Simulation summary

At the r²SCAN level, α-Ca$_3$N$_2$ shows a B$_0$ of 73 GPa.
According to HSE, Cs$_2$Na$_4$Zn$_2$O$_5$ (P4$_2$/mnm) has a calculated bandgap of 3.05 eV.